DFT results

compound	space group	case	method	remark	result
monoclinic HfO2	P21/c	Ir on Hf's site, net spin 0 μB at charge +1 and 1 μB at charge 0	r²SCAN	the spin is unsure; a lower electronic state was found; the host also self-traps holes; such energies were too low in their lab check	vertical photoionization energy (hole release from charge +1) 2.38 eV
β-Si3N4	P63/m	interstitial Fe, net spin 2 μB at charge -2 and 1 μB at charge -3	DD-r²SCAN	the same atoms are lower as another defect; may be a broken-symmetry spin state; such values missed their lab check	vertical photoionization energy (electron release from charge -3) 1.49 eV; vertical emission energy if radiative (hole capture at charge -3) 5.47 eV